crystal; symmetry; case; theory; remark; result
intermediate of the gas-phase ligand exchange NiCp2 + AlCl3 → NiCpCl + AlCpCl2; -; triplet electronic state, with both the bonds the reaction breaks and those it forms; PW6B95-D3(BJ)//ωB97X-D3(BJ); not checked against measurements; enthalpy relative to the separated reactants at 298 K -59.2 kJ mol⁻¹
amorphous In-Ga-Zn oxide (In:Ga:Zn = 3:1:2); -; Zn atom (bonded to 4 O at 1.86 to 2.19 Å), defect-free, quenched sample 7; LAK on r2SCAN geometries; "such values missed their lab check; a learned potential made the glass"; ⁶⁷Zn C_Q -32.9 MHz
2H-WSe2; -; substitutional Li on the W site (Li_W); r2SCAN+rVV10; -; "nearest-neighbour Li–Se distance, charge state 0 2.56 Å; off-center distance of the Li dopant, charge state 0 0.16 Å"
clean Pt(111) surface; -; one impact of a neutral 6.8 eV Xe atom, 30° off-normal incidence, aimed along a line 0.83 Å from one top-layer Pt atom and 1.94 Å from another, substrate temperature 0 K, at the instant of maximum force on the projectile; DFT (r2SCAN); "not checked against measurements; one trajectory, not a mean"; relative potential energy (reference: substrate at rest, projectile far from the surface) 4.03 eV
wurtzite Al0.67Sc0.33N with 8.33% Ca and 8.33% Hf on the cation sublattice; -; fully relaxed, single Al24Sc16Hf4Ca4N48 SQS, single domain; DFT-PBEsol; "the same calculation in r2SCAN+rVV10 missed its lab check; uncertain, as one strain is very soft"; "31 component of the piezoelectric strain tensor d -44.0 pm/V; 15 component of the piezoelectric strain tensor d -1.8 pm/V"
alpha-Al2O3; R-3c; Y on Al's site, net spin 1 μB at charge +1 and 0 μB at charge 0; DFT (r2SCAN); "one charge would lose its carrier to a band; depends on the cell's size"; "mass-weighted displacement ΔQ between charge states +1 and 0 0.52 amu^½ Å; ΔR_max between charge states +1 and 0 0.04 Å"
WN; Pm-3m; Co migration by the interstitial mechanism; optB86b-vdW on r2SCAN geometries; "not checked against measurements; a lower path may be missing"; "3D migration barrier 5.40 eV; solution energy at the highest saddle point, relative to bulk Co 6.36 eV"
fluorinated wurtzite ZnO(10-10) with 11.9 F/nm²; -; ligand transfer F* + NbCl5 → Cl* + NbFCl4, which hands Cl to a top Zn atom (originally bonded to 4 F and 1 O), in-plane supercell area: 1.34 nm2; r2SCAN+rVV10; the surface is metastable, as it has a lower form; "r(Cl-Zn) at the TS, bond formed 2.34 Å; r(Nb-F) at the TS, bond formed 1.92 Å; Nb-Cl separation at the saddle point (bond broken in the reaction) 3.25 Å; F-Zn interatomic distance at the saddle point, shorter of two bonds the reaction breaks 2.90 Å; F-Zn distance at the transition state, a bond that the reaction breaks, longer of two 3.53 Å; lower limit of the imaginary vibrational frequency at the transition state 41 1/cm"
amorphous SiO2 with 4.1 OH per nm²; -; "reaction [C11H19O2]* + RuO4 → [C11H19O2]O2RuO2* at a full inhibitor layer of 2,2,6,6-tetramethyl-3,5-heptanedione (enol) (bound by Hthd + OH* → C11H19O2* + H2O; 1.4 per nm²), less one molecule per cell,, 1.45 nm² cell"; HSE06-D3(BJ)//r2SCAN+rVV10; "not checked against measurements; an unconfirmed saddle; one patch of a glass that a learned potential made; the slab has a lower form"; "ΔETS (vs. separated reactants) -0.19 eV; reaction barrier from the adsorbed state 0.40 eV"
substrate-free ZrO2 film 6 cation layers thick, cut parallel to the (001) plane of the monoclinic P21/c crystal; -; per face and per 27 Å² cell: 1 O exchanged, each for 2 F; one-shot HSE06 on r2SCAN+rVV10 orbitals and geometries; "this method missed its lab check; the k-mesh can miss a band edge"; bulk-referenced ionization potential (average of the two surfaces) 8.45 eV
rupture of the silicon–carbon bond of the low-k organosilicate model compound SiF3-CH3 by the F⁻ anion in an aqueous medium; -; 4 extra explicit H2O, [etchant] = 1 M, associative pathway; PBE0-D3(BJ)/SMD//B3LYP-D4; this method missed its lab check; "Gibbs free energy of the reactant complex relative to the separated reactants at 25 °C 35.1 kJ mol⁻¹; relative free energy ΔG of the adduct IM1 at 25 °C (separated reactants taken as zero) 1.0 kJ mol⁻¹; relative free energy of TS2 at 25 °C (Si-O bond formation, separated reactants taken as zero) 26.9 kJ mol⁻¹; G_rel of intermediate 2 (adduct, 25 °C, reference: reactants at infinite separation) 27.0 kJ mol⁻¹; Gibbs energy of the third transition state relative to the separated reactants (Si-C breaks and H transfer, 25 °C) 119.9 kJ/mol; ΔG of the product complex vs. separated reactants (25 °C) -96.9 kJ mol⁻¹"
an adlayer of CN on Si-terminated PtSi(011) (axes b < a < c); -; 1.58 nm² cell; r2SCAN+rVV10//rev-vdW-DF2; "not checked against measurements; the surface itself rearranges"; "integral formation energy per adsorbate at 5.7 nm⁻² coverage, vs. CH4(g), NH3(g) and H2(g) 2.74 eV; integral formation energy per adsorbate at 6.3 nm⁻² coverage, vs. CH4(g), NH3(g) and H2(g) 2.85 eV"
substitutional N at the O site in low-density amorphous InGaZnO4 (ρ = 5.24 g/cm³); -; at an O site with original bond lengths of 1.86 and 1.88 Å (Ga–O) and 2.04 Å (Zn–O); DD-PBE0; "a learned potential made the glass; not checked against measurements, and a related check on crystals missed; a single hole may be bound too weakly; one site in one model"; correlation energy U 0.77 eV
gas-phase reaction cyclo[C(CCH)CHCHCHCHCH] → cyclo[C(CCH)CHCCCHCH] + H2; -; -; RPBE//PBE0-D3(BJ); not checked against measurements; molar enthalpy of reaction at 298 K 364.1 kJ mol⁻¹
amorphous Ga-Zn-O with Ga:Zn = 1:1; -; "Ga atom (neighbours O at 1.78, 1.84 and 1.85 Å; H at 1.67 Å; nearest metal Ga at 2.76 Å; 1.67 Å from the defect) at an O vacancy holding one H (charge +1; as H on metal; the missing O was bonded to 3 Ga; nearest metals Ga at 1.7 Å, Ga at 2.0 Å, Ga at 2.7 Å, Zn at 3.2 Å and Zn at 3.2 Å)"; r2SCAN ΔSCF; "not checked against measurements; a learned potential made the glass; without the cell's charged background, about 0.2 eV higher per unit of positive charge"; core-electron binding energy shift ΔCEBE of Ga 2p from the Ga mean in the defect-free film 0.50 eV
Co; No. 194; stretched along [2-1-10] with all other stress components relaxed to a constant 2 GPa hydrostatic tension, stress and strain in excess of their hydrostatic values; DFT-PBEsol; -; "volume change at 1% tensile strain 0.4 %; volume change at 2.5% tensile strain 1.0 %; volume change at 5% tensile strain 1.9 %; volume change at 6.2% tensile strain 2.3 %; volume change at 7.5% tensile strain 2.6 %; volume change at 8.4% tensile strain 2.7 %"